First-principles data

DD-PBE0 on HSE06 geometries predicts that a pair made of a F substitutional on C and a vanadium substitutional on Si in 4H-SiC (P6₃mc) (4H polytype, charge +3, spin 1/2, on the quasi-cubic site of C and the quasi-cubic site of Si, about C1 symmetry, nucleus: C with 3 Si at 1.86 to 1.92 Å and 1 V at 1.89 Å, 1.89 Å from the atom with the most spin) has an A_iso(¹³C) of -14.6 MHz, an anisotropic ¹³C HFC A_aniso (A∥ = A_iso + 2A_aniso) of -1.30 MHz and an atomic spin population (Voronoi partitioning) of -0.032 electrons.
r2SCAN on HSE06 geometries predicts that Tc on a lattice site (TcC) in C (Fd3̄m) (charge +1, spin 1, about Td symmetry, nucleus: C with 4 C at 1.52 to 1.55 Å, 3.93 Å from the atom with the most spin, mean of 12 alike) (remark: in a test radical the isotropic part was over 25% off the all-electron value) has an A_iso(¹³C) of 1.36 MHz and an anisotropic ¹³C HFC A_aniso (A∥ = A_iso + 2A_aniso) of 0.51 MHz.